## MgIn2TiN4 (P-6m2), Cd substituting for In, 1 in 8
PBE0 results
largest spin moment on one atom: 0.491 μB

## B20 CoGe (P213), (001) surface, 9.3 Å film
r²SCAN results
largest spin moment on one atom: 1.142 μB

## orthorhombic CdMnTe2 (#31), (100) surface, film 4.6 angstroms in thickness
GGA-PBE results
remark: not the ground state
largest spin moment on one atom: 4.210 μB

## Sr3VMnO8 (R3m)
r²SCAN results
largest spin moment on one atom: 1.682 μB